Q: What does M08-HX give for Rb2LiAlF6 [Fm-3m]?
A: The calculated Eg is 12.80 eV.